First-principles data

MgAg3 [C2/m], neutral silver vacancy (site 1 of 3), Ag-rich case, periodic cell with 32 atoms
functional: r2SCAN+SOC
remark: doubtful: it includes the strain energy of another functional's geometry
defect formation energy: 0.87 eV

HfTi4Al2C3 [R3m], manganese substitutional on hafnium, on 1 of 4 sublattice sites
functional: r2SCAN
lattice constant a: 3.086 Å
lattice parameter c: 48.82 Å
mean distance between the dopant and its 3 nearest neighbours: 2.075 Å
atomic volume change ΔΩ/Ω0: -1.824 %

TaPdTe5 [Cmcm]
functional: PET-OMAD-S (machine-learned potential)
remark: doubtful: it includes the strain energy of another functional's geometry
enthalpy of formation: -0.33 eV atom⁻¹

Mg4GaSn3 [P4/mmm], neutral tin vacancy (site 1 of 2), 32 atoms/cell
functional: HISS
remark: doubtful
density of states N(E) averaged over approximately EF ± 0.4 eV: 0.363 states/eV per atom